First-principles data

With HISS, we obtain for substitutional Hf on the Zr site (8-fold site) in Zr₅Pt₃ intermetallic (No. 193) (1 in 20) an electronic DOS in a window of about ±0.4 eV centered on the Fermi energy of 0.553 states/eV per atom.

With rev-vdW-DF2, we obtain for neutral antisite In on the Hf sublattice in Hf₂Zr₂Co₂In₅ intermetallic (No. 10) (33-atom cell) an electronic DOS in a window of about ±0.4 eV centered on the Fermi energy of 0.548 states/eV per atom.

With DFT-LDA, we obtain for a neutral Sn vacancy (4-fold site) in Ba2Pd4AuSn3 (P-4m2) (40-atom cell) an electronic DOS in a window of about ±0.4 eV centered on the Fermi energy of 0.516 states/eV per atom.

Calculations on substitutional Hf on the Ca site in Ba₇Ca intermetallic (No. 225) (1 in 4) with HSE06 hybrid DFT (remark: doubtful: a missing or small moment may come from starting with too little spin, or none) yield an electronic DOS in a window of about ±0.4 eV centered on the Fermi energy of 1.475 states/eV per atom.